Compound; System; Theory; Remark; Result
amorphous SiO2 with 4.1 Si-CH3 groups/nm²; F atom (bonded to Si of the surface) of reacted hexafluorobutadiene (split into C5H3F5 (with CH3 from the slab, with no bond to the surface) and F (on Si)), θ = 0.69 nm⁻²; PBEsol ΔSCF on r2SCAN+rVV10 geometries; "not checked against measurements; one small patch, and a learned potential made the glass; other products may be lower"; core-level F 1s binding-energy shift (relative to F bonded to C in gaseous C4F6, 1.35 Å from its heavy neighbour) -1.43 eV
bare, unpassivated (-111) surface of the monoclinic polymorph of HfO2; F atom (bonded to 3 Hf of the surface) of reacted ClF3 (split into ClF (on O) and 2 × F (on Hf)), θ = 0.76 nm⁻²; r2SCAN ΔSCF on r2SCAN+rVV10 geometries; "not checked against measurements; other products may be lower"; "core-level F 1s binding-energy shift (relative to F bonded to Cl in gaseous ClF3, the mean over its unlike such atoms) -2.40 eV; initial-state part of the F 1s shift (relative to F bonded to Cl in gaseous ClF3, the mean over its unlike such atoms) -1.11 eV; final-state (screening) part of the F 1s shift (relative to F bonded to Cl in gaseous ClF3, the mean over its unlike such atoms) -1.29 eV"
hydroxylated α-Al2O3(0001) (15.3 bridging OH/nm²); F atom (bonded to Zr) of intact adsorbed ZrF4, θ = 0.73 nm⁻²; HSE06 ΔSCF on r2SCAN+rVV10 geometries; not checked against measurements; core-level F 1s binding-energy shift (relative to F bonded to Zr in gaseous ZrF4) -4.84 eV